First-principles data

* Al16 Ni7 Ti6 in Fm$\bar{3}$m, Cd atom occupying an Al lattice site (12-fold site), 1 out of 16: PET-OMat-S (machine-learned potential) ΔE$_{sub}$ 1.7 eV
* CaGeO$_3$ perovskite in Pnma, Zn atom occupying a Ge lattice site, 1 out of 8: PBEsol ΔE$_{sub}$ 4.3 eV
* Mn1 Te2 in Cmcm, Al atom occupying a Mn lattice site, 1 out of 8: optB88-vdW (remark: doubtful: it includes the strain energy of another functional's geometry) ΔE$_{sub}$ 0.0 eV
* Ca1 Pd4 Sn2 in I4/mcm, Li atom occupying a Pd lattice site, 1 out of 16: PBEsol ΔE$_{sub}$ 0.1 eV
* Ca1 Ir1 O6 Sr3 in R$\bar{3}$c, N atom occupying an O lattice site, 1 out of 24: PBEsol (remark: doubtful) ΔE$_{sub}$ 3.7 eV
* rock-salt SrO in Fm-3m, Ta substituting for Sr, 1 in 16: r2SCAN (remark: doubtful: the run may have ended in a false, metastable or unconverged electronic or spin state) ΔE$_{sub}$ 5.3 eV
* L12 FePd$_3$ in Pm$\bar{3}$m, In atom occupying a Pd lattice site, 1 out of 24: MACE-MPA-0 (machine-learned potential) ΔE$_{sub}$ -0.6 eV
* Fe15 Ni1 in Pm$\bar{3}$m, Co atom occupying a Fe lattice site (site 4 of 4), 1 out of 30: PET-OMat-S (machine-learned potential) ΔE$_{sub}$ -0.1 eV